Simulation summary

At the r2SCAN+rVV10 level, AlBN2 (#8) ((001) biaxial strain, ε = +0.5%) shows an electron effective mass m* of 0.76 mₑ.

At the DFT (PBEsol) level, ordered Sn0.5Ge0.5O2 (#113) (+4.5% [001]/[110] shear strain) shows an electron effective mass m* of 0.19 mₑ.

At the BLYP level, KSbS2 (#15) (+2.25% [001]/[010] shear strain) shows an electron effective mass m* of 0.50 mₑ.

According to r2SCAN meta-GGA, periclase (MgO) ([111] axis strained uniaxially by +3%) has an electron effective mass m* of 0.35 mₑ.

When unstrained WO3 (P21/c) is measured, the electron mass is 0.9 m_e (298 K, approximate value). At the DFT (PBE) level, WO3 (#113) ((001) biaxial strain, ε = -1.2%) (remark: doubtful) shows an electron effective mass m* of 0.31 mₑ.

At the DFT (PBE) level, ordered Ga0.8Al0.2As (#160) shows an electron effective mass m* of 0.02 mₑ.

According to revPBE, LaYSc2O6 (#123) has an electron effective mass m* of 0.62 mₑ.

Experimentally, SiO2 (amorphous) has an electron mass of 0.5 m_e (film, tunnelling effective mass, thermally grown thin oxide, Fowler-Nordheim tunnelling). According to r2SCAN meta-GGA, SiO2 (P6222) (+2.4% biaxial strain in the (10-10) plane, other dimensions held) has an electron effective mass m* of 0.52 mₑ.